Simulation summary

Task: estimate the DFT-r2SCAN result for Zr6IrAu (I4/mmm).
Answer: mean Bader basin volume V_Bader of Zr 19.2 Å^3, mean Bader basin volume V_Bader of Ir 26.4 Å^3 and mean Bader basin volume V_Bader of Au 24.3 Å^3

Q: What does r2SCAN+rVV10 give for Ag3ZrBr7 (Cm)?
A: The mean Bader basin volume V_Bader of Ag is 23.1 Å^3, the mean Bader basin volume V_Bader of Zr is 12.8 Å^3 and the mean Bader basin volume V_Bader of Br is 34.0 Å^3.

Q: What does DFT-r2SCAN give for Cu2WO4 (P-1)?
A: The mean Bader basin volume V_Bader of Cu is 13.7 Å^3, the mean Bader basin volume V_Bader of W is 9.3 Å^3 and the mean Bader basin volume V_Bader of O is 12.7 Å^3.

Q: What does r2SCAN+rVV10 give for C8H16Cl3N4S2Sb (P-1)?
A: The mean Bader basin volume V_Bader of N is 13.5 Å^3, the mean Bader basin volume V_Bader of H is 5.9 Å^3, the mean Bader basin volume V_Bader of Sb is 22.9 Å^3, the mean Bader basin volume V_Bader of C is 7.6 Å^3, the mean Bader basin volume V_Bader of S is 27.7 Å^3 and the mean Bader basin volume V_Bader of Cl is 33.2 Å^3.

Task: estimate the DFT-r2SCAN result for Ca6Ge2N (P21/c).
Answer: mean Bader basin volume V_Bader of Ca 16.5 Å^3, mean Bader basin volume V_Bader of Ge 52.9 Å^3 and mean Bader basin volume V_Bader of N 19.6 Å^3

Q: What does r2SCAN+rVV10 give for Bi4Po3S3 (R3m)?
A: The mean Bader basin volume V_Bader of Bi is 25.6 Å^3, the mean Bader basin volume V_Bader of Po is 41.1 Å^3 and the mean Bader basin volume V_Bader of S is 28.2 Å^3.

Q: What does r2SCAN+U give for MnNbF6 (Fm-3m)?
A: The mean Bader basin volume V_Bader of Mn is 10.0 Å^3, the mean Bader basin volume V_Bader of Nb is 10.4 Å^3 and the mean Bader basin volume V_Bader of F is 16.6 Å^3.

Q: What does DFT-r2SCAN give for RuCu5Zn6 (Immm)?
A: The mean Bader basin volume V_Bader of Ru is 16.9 Å^3, the mean Bader basin volume V_Bader of Cu is 12.6 Å^3 and the mean Bader basin volume V_Bader of Zn is 12.0 Å^3.

Task: estimate the r2SCAN+U result for Mg3Mn2Si4O14 (C2/c).
Answer: mean Bader basin volume V_Bader of Mg 5.6 Å^3, mean Bader basin volume V_Bader of Mn 8.3 Å^3, mean Bader basin volume V_Bader of Si 2.7 Å^3 and mean Bader basin volume V_Bader of O 15.4 Å^3

Task: estimate the r2SCAN+rVV10 result for KEuZnTe3 (Cmcm).
Answer: mean Bader basin volume V_Bader of K 22.5 Å^3, mean Bader basin volume V_Bader of Eu 20.0 Å^3, mean Bader basin volume V_Bader of Zn 16.7 Å^3 and mean Bader basin volume V_Bader of Te 47.3 Å^3

Task: estimate the r2SCAN+rVV10 result for Tl3Re2OCl10 (I4/mmm).
Answer: mean Bader basin volume V_Bader of Tl 29.4 Å^3, mean Bader basin volume V_Bader of Re 12.5 Å^3, mean Bader basin volume V_Bader of O 13.2 Å^3 and mean Bader basin volume V_Bader of Cl 27.8 Å^3

Task: estimate the DFT-r2SCAN result for Hf2NiZn3 (Pmm2).
Answer: mean Bader basin volume V_Bader of Hf 14.8 Å^3, mean Bader basin volume V_Bader of Ni 16.3 Å^3 and mean Bader basin volume V_Bader of Zn 16.6 Å^3

Task: estimate the DFT-r2SCAN result for Pd5AgSb (P4/mmm).
Answer: mean Bader basin volume V_Bader of Pd 17.2 Å^3, mean Bader basin volume V_Bader of Ag 15.5 Å^3 and mean Bader basin volume V_Bader of Sb 17.6 Å^3

Task: estimate the DFT-r2SCAN result for Ra3Ga3NbSi2O14 (P321).
Answer: mean Bader basin volume V_Bader of Ra 27.5 Å^3, mean Bader basin volume V_Bader of Ga 8.6 Å^3, mean Bader basin volume V_Bader of Nb 8.9 Å^3, mean Bader basin volume V_Bader of Si 2.9 Å^3 and mean Bader basin volume V_Bader of O 15.6 Å^3

Q: What does r2SCAN+rVV10 give for Cs2VTe2Se (C2/m)?
A: The mean Bader basin volume V_Bader of Cs is 40.7 Å^3, the mean Bader basin volume V_Bader of V is 12.3 Å^3, the mean Bader basin volume V_Bader of Te is 57.6 Å^3 and the mean Bader basin volume V_Bader of Se is 38.9 Å^3.

Q: What does DFT-r2SCAN give for TiTcCoGe (F-43m)?
A: The mean Bader basin volume V_Bader of Ti is 9.0 Å^3, the mean Bader basin volume V_Bader of Tc is 16.7 Å^3, the mean Bader basin volume V_Bader of Co is 12.8 Å^3 and the mean Bader basin volume V_Bader of Ge is 14.0 Å^3.

Task: estimate the r2SCAN+U result for Ag5CoF8 (I-4).
Answer: mean Bader basin volume V_Bader of Ag 16.3 Å^3, mean Bader basin volume V_Bader of Co 9.4 Å^3 and mean Bader basin volume V_Bader of F 11.5 Å^3

Q: What does DFT-r2SCAN give for TiV2Mo3B4 (Amm2)?
A: The mean Bader basin volume V_Bader of Ti is 8.8 Å^3, the mean Bader basin volume V_Bader of V is 9.8 Å^3, the mean Bader basin volume V_Bader of Mo is 13.5 Å^3 and the mean Bader basin volume V_Bader of B is 9.7 Å^3.

Q: What does r2SCAN+rVV10 give for LiBiMgBr6 (P-31c)?
A: The mean Bader basin volume V_Bader of Li is 4.2 Å^3, the mean Bader basin volume V_Bader of Bi is 21.8 Å^3, the mean Bader basin volume V_Bader of Mg is 5.9 Å^3 and the mean Bader basin volume V_Bader of Br is 37.1 Å^3.

Q: What does DFT-r2SCAN give for MgInGa2 (P4/mmm)?
A: The mean Bader basin volume V_Bader of Mg is 6.9 Å^3, the mean Bader basin volume V_Bader of In is 25.6 Å^3 and the mean Bader basin volume V_Bader of Ga is 23.9 Å^3.

Task: estimate the r2SCAN+rVV10 result for BaTiSe2S (P4/mmm).
Answer: mean Bader basin volume V_Bader of Ba 26.5 Å^3, mean Bader basin volume V_Bader of Ti 9.2 Å^3, mean Bader basin volume V_Bader of Se 29.8 Å^3 and mean Bader basin volume V_Bader of S 26.4 Å^3

Q: What does DFT-r2SCAN give for Ni5Pt7 (Pmm2)?
A: The mean Bader basin volume V_Bader of Ni is 10.5 Å^3 and the mean Bader basin volume V_Bader of Pt is 16.0 Å^3.

Task: estimate the r2SCAN+rVV10 result for K2TiI4Cl2 (C2/m).
Answer: mean Bader basin volume V_Bader of K 23.0 Å^3, mean Bader basin volume V_Bader of Ti 9.6 Å^3, mean Bader basin volume V_Bader of I 47.1 Å^3 and mean Bader basin volume V_Bader of Cl 31.2 Å^3

Task: estimate the r2SCAN+U result for Ba2CoF6 (P-1).
Answer: mean Bader basin volume V_Bader of Ba 22.9 Å^3, mean Bader basin volume V_Bader of Co 9.0 Å^3 and mean Bader basin volume V_Bader of F 13.5 Å^3

Task: estimate the DFT-r2SCAN result for Ho2O2S (P-3m1).
Answer: mean Bader basin volume V_Bader of Ho 13.6 Å^3, mean Bader basin volume V_Bader of O 13.6 Å^3 and mean Bader basin volume V_Bader of S 25.8 Å^3

Q: What does DFT-r2SCAN give for Zr6In2ON (I4/mmm)?
A: The mean Bader basin volume V_Bader of Zr is 17.3 Å^3, the mean Bader basin volume V_Bader of In is 28.6 Å^3, the mean Bader basin volume V_Bader of O is 10.5 Å^3 and the mean Bader basin volume V_Bader of N is 12.1 Å^3.

Task: estimate the DFT-r2SCAN result for Mn3CoAs4 (P2/m).
Answer: mean Bader basin volume V_Bader of Mn 11.4 Å^3, mean Bader basin volume V_Bader of Co 11.6 Å^3 and mean Bader basin volume V_Bader of As 21.6 Å^3

Q: What does DFT-r2SCAN give for Zr3RhC (Cmcm)?
A: The mean Bader basin volume V_Bader of Zr is 15.0 Å^3, the mean Bader basin volume V_Bader of Rh is 26.8 Å^3 and the mean Bader basin volume V_Bader of C is 14.8 Å^3.

Task: estimate the r2SCAN+rVV10 result for Ag2PbSeS (I4cm).
Answer: mean Bader basin volume V_Bader of Ag 20.1 Å^3, mean Bader basin volume V_Bader of Pb 24.8 Å^3, mean Bader basin volume V_Bader of Se 30.5 Å^3 and mean Bader basin volume V_Bader of S 24.5 Å^3

Task: estimate the r2SCAN+rVV10 result for TlLaCl4 (Pnma).
Answer: mean Bader basin volume V_Bader of Tl 29.9 Å^3, mean Bader basin volume V_Bader of La 19.7 Å^3 and mean Bader basin volume V_Bader of Cl 27.7 Å^3

Q: What does DFT-r2SCAN give for TaZnAl4 (Pmmm)?
A: The mean Bader basin volume V_Bader of Ta is 21.5 Å^3, the mean Bader basin volume V_Bader of Zn is 19.8 Å^3 and the mean Bader basin volume V_Bader of Al is 13.4 Å^3.

Task: estimate the DFT-r2SCAN result for Hf3TiC2Sb2 (P3m1).
Answer: mean Bader basin volume V_Bader of Hf 13.3 Å^3, mean Bader basin volume V_Bader of Ti 9.9 Å^3, mean Bader basin volume V_Bader of C 14.7 Å^3 and mean Bader basin volume V_Bader of Sb 27.3 Å^3